Computed values

## B1 C1 Pd6 (P312)
PET-OMAD-S (machine-learned potential) results
transverse wave speed c_T in a polycrystalline solid: 2.349 km s⁻¹
Debye temperature from elastic constants: 336.6 K

## Cs2RbAg3As2 (R-3m)
PBEsol results
transverse wave speed c_T in a polycrystalline solid: 1.082 km s⁻¹
Debye temperature from elastic constants: 115.2 K

## As2 Ga5 Sb1 Se3 (Pmm2)
r2SCAN results
transverse wave speed c_T in a polycrystalline solid: 2.321 km s⁻¹
Debye temperature from elastic constants: 261.8 K

## Ge4 Nb3 Ti2 Zr1 (Amm2)
SevenNet-0 (machine-learned potential) results
transverse wave speed c_T in a polycrystalline solid: 2.420 km s⁻¹
Debye temperature from elastic constants: 313.2 K

## Ag3 Pt1 Sr12 (R-3)
MACE-MPA-0 (machine-learned potential) results
transverse wave speed c_T in a polycrystalline solid: 1.491 km s⁻¹
Debye temperature from elastic constants: 138.1 K

## ordered CdS0.5Te0.25Se0.25 (I-4)
PET-OMat-S+D3(BJ) (machine-learned potential) results
transverse wave speed c_T in a polycrystalline solid: 1.619 km s⁻¹
Debye temperature from elastic constants: 178.7 K

## BaMnIrAs2 (I-4m2)
PBEsol results
remark: not the ground state
transverse wave speed c_T in a polycrystalline solid: 2.147 km s⁻¹
Debye temperature from elastic constants: 261.3 K

## As4 La1 Sc3 Te4 (Pm)
MACE-MPA-0 (machine-learned potential) results
transverse wave speed c_T in a polycrystalline solid: 2.320 km s⁻¹
Debye temperature from elastic constants: 264.8 K

## Sc2Hf3ZrZn6 (I4mm)
PET-MAD-S 1.6 (machine-learned potential) results
transverse wave speed c_T in a polycrystalline solid: 1.885 km s⁻¹
Debye temperature from elastic constants: 240.9 K

## Bi1 La2 Mg2 O1 Sb1 (Cmcm)
MACE-MPA-0 (machine-learned potential) results
transverse wave speed c_T in a polycrystalline solid: 2.051 km s⁻¹
Debye temperature from elastic constants: 235.0 K

## Fe2 Mn3 Ni9 Pd1 (Imm2)
PET-OMat-S (machine-learned potential) results
transverse wave speed c_T in a polycrystalline solid: 2.801 km s⁻¹
Debye temperature from elastic constants: 410.5 K

## ordered Ag2Si0.5Ge0.5S3 (Cm)
PET-OMAD-S (machine-learned potential) results
transverse wave speed c_T in a polycrystalline solid: 1.818 km s⁻¹
Debye temperature from elastic constants: 221.2 K

## Ag2 Bi1 In4 Sb1 Te4 (C222)
PBEsol results
transverse wave speed c_T in a polycrystalline solid: 1.567 km s⁻¹
Debye temperature from elastic constants: 161.6 K

## HfZr2AuN (P4/mmm)
r2SCAN results
transverse wave speed c_T in a polycrystalline solid: 2.787 km s⁻¹
Debye temperature from elastic constants: 357.7 K

## ordered Ba0.75Ca0.25Te0.75Se0.25 (Amm2)
PET-MAD-S 1.6 (machine-learned potential) results
transverse wave speed c_T in a polycrystalline solid: 2.038 km s⁻¹
Debye temperature from elastic constants: 198.7 K

## V12Mo2SiGe (Fm-3)
PET-OMAD-S (machine-learned potential) results
transverse wave speed c_T in a polycrystalline solid: 2.636 km s⁻¹
Debye temperature from elastic constants: 373.8 K

## Co2 Fe3 Ni3 (P4mm)
PBEsol results
transverse wave speed c_T in a polycrystalline solid: 2.769 km s⁻¹
Debye temperature from elastic constants: 420.9 K

## CsKIn2F6 (R3)
vdW-DF results
transverse wave speed c_T in a polycrystalline solid: 1.457 km s⁻¹
Debye temperature from elastic constants: 176.0 K

## Al2 Ca2 Sc1 Se6 (C2)
r2SCAN results
transverse wave speed c_T in a polycrystalline solid: 2.801 km s⁻¹
Debye temperature from elastic constants: 321.8 K

## CsTlCu2Cl4 (I222)
PBEsol results
transverse wave speed c_T in a polycrystalline solid: 0.819 km s⁻¹
Debye temperature from elastic constants: 88.86 K

## Cs2Ti2Te3Se (P1)
r2SCAN results
transverse wave speed c_T in a polycrystalline solid: 1.176 km s⁻¹
Debye temperature from elastic constants: 113.2 K

## Br2 I2 In2 Sn1 (C2/m)
PBEsol results
transverse wave speed c_T in a polycrystalline solid: 1.186 km s⁻¹
Debye temperature from elastic constants: 120.0 K

## Nb5 Ni2 V1 (P-4m2)
r2SCAN results
transverse wave speed c_T in a polycrystalline solid: 3.171 km s⁻¹
Debye temperature from elastic constants: 421.8 K

## La1 O12 Sb2 Sn2 Y1 (P31m)
SevenNet-0 (machine-learned potential) results
transverse wave speed c_T in a polycrystalline solid: 2.822 km s⁻¹
Debye temperature from elastic constants: 386.8 K

## Co1 In4 Ni1 Sc6 (I4/mmm)
MACE-MPA-0 (machine-learned potential) results
transverse wave speed c_T in a polycrystalline solid: 2.525 km s⁻¹
Debye temperature from elastic constants: 307.7 K

## Pd20Ag3Au (I4/mmm)
PET-OMat-S (machine-learned potential) results
transverse wave speed c_T in a polycrystalline solid: 1.849 km s⁻¹
Debye temperature from elastic constants: 248.0 K

## Fe4 P4 Ta3 V1 (Pm)
PET-OMat-S (machine-learned potential) results
transverse wave speed c_T in a polycrystalline solid: 3.616 km s⁻¹
Debye temperature from elastic constants: 517.6 K

## K4Pd2H6BrCl (Imm2)
PET-OMat-S (machine-learned potential) results
transverse wave speed c_T in a polycrystalline solid: 1.665 km s⁻¹
Debye temperature from elastic constants: 201.3 K

## La2 Pd1 Rh1 (Pm)
PBEsol results
transverse wave speed c_T in a polycrystalline solid: 1.503 km s⁻¹
Debye temperature from elastic constants: 176.6 K

## Co4 Pd1 (P-3m1)
r2SCAN results
transverse wave speed c_T in a polycrystalline solid: 2.925 km s⁻¹
Debye temperature from elastic constants: 429.8 K

## Cd1 Nb2 O6 (C2/m)
PBEsol results
transverse wave speed c_T in a polycrystalline solid: 2.914 km s⁻¹
Debye temperature from elastic constants: 410.3 K

## Hf3 Ta3 V1 Zr2 (R3)
PET-OMat-S (machine-learned potential) results
transverse wave speed c_T in a polycrystalline solid: 1.599 km s⁻¹
Debye temperature from elastic constants: 197.6 K